DFT results

Calculations on GeLaPRu₂ in I4mm (-1% biaxial strain in the (001) plane) with SevenNet-0 (machine-learned potential) (remark: without LO-TO splitting) yield an ω_max(Γ) of 362 1/cm.
With PET-OMAD-S (machine-learned potential), we obtain for AgAlS₄Si in I-4 (remark: without LO-TO splitting) an ω_max(Γ) of 508 1/cm.
With PET-OMAD-S (machine-learned potential), we obtain for ordered In₀.₂₅Ga₀.₇₅As₀.₅Sb₀.₅ in Amm2 (at 8 GPa) (remark: without LO-TO splitting) an ω_max(Γ) of 276 1/cm.
With r2SCAN, we obtain for AgAuInNi in I-4m2 (remark: doubtful: differences from other cells or methods may come from unequal k-meshes, smearings or other settings; without LO-TO splitting) an ω_max(Γ) of 169 1/cm.
With r2SCAN, we obtain for TiNiGa in P-62m (+1% biaxial strain in the (10-10) plane, other dimensions held) (remark: without LO-TO splitting) an ω_max(Γ) of 266 1/cm.
With r2SCAN, we obtain for Ca₂Se₃Sn in P-3m1 (remark: without LO-TO splitting) an ω_max(Γ) of 250 1/cm.
With HSE06, we obtain for ordered Mg₀.₅Cd₀.₂₅Hg₀.₂₅Te in P3m1 (+1% biaxial strain in the (0001) plane) (remark: without LO-TO splitting) an ω_max(Γ) of 261 1/cm.
Calculations on CaCu₂GeSe₄ in I-42m with PET-MAD-S 1.6 (machine-learned potential) (remark: without LO-TO splitting) yield an ω_max(Γ) of 265 1/cm.
With r2SCAN, we obtain for Ru in R-3m (remark: without LO-TO splitting) an ω_max(Γ) of 268 1/cm.
Calculations on ordered Ca₀.₈Sr₀.₂O in I4/m with PET-MAD-S 1.6 (machine-learned potential) (remark: without LO-TO splitting) yield an ω_max(Γ) of 410 1/cm.
Calculations on CuRh₂Zr in P4/mmm with HSE06 (remark: without LO-TO splitting) yield an ω_max(Γ) of 221 1/cm.
With HSE06, we obtain for GeInSb in Cm (remark: without LO-TO splitting) an ω_max(Γ) of 128 1/cm.